DFT results

Compound; Symmetry; Case; Theory; Longitudinal modulus, as AMSET was given it [GPa]
orthorhombic Ga9As7S2Cl2; Imm2; temperature: 300, bands: hse06, carriers: electrons, doping: 19; strained cells' stresses (r²SCAN+rVV10); 68